First-principles data

At the PBEsol on HSE06 geometries level, a Na dopant on an Al site (Na_Al) in wurtzite AlN (P63mc) (charge +2, spin 1, about C3v symmetry, nucleus: N with 3 Al at 1.89 to 1.92 Å and 1 Na at 2.21 Å, with the most spin, mean of 3 alike) (remark: the ground state is unsure; may be spin-contaminated) shows an isotropic hyperfine parameter A_iso of ¹⁴N of 6.54 MHz, a ¹⁴N dipolar HFCC A_dip (A∥ = A_iso + 2A_dip) of 13.8 MHz, a ¹⁴N quadrupole coupling constant e²qQ/h of 4.26 MHz and a spin density integrated over the atom's Voronoi cell of 0.600 electrons.